Simulation summary

## HfZrO4 in Pc, W on Hf's site next to a vacancy of Hf, polar orthorhombic phase, Hf and Zr in alternate (001) planes, charge -3, spin 1/2, about C1 symmetry, nucleus: Zr with 7 O at 1.94 to 2.46 Å, 3.87 Å from the atom with the most spin
PBEsol on HSE06 geometries results
remark: hardly checked against measurements for such a metal; the isotropic part lacks core polarization
⁹¹Zr anisotropic hyperfine coupling constant b (A∥ = a + 2b): -0.73 MHz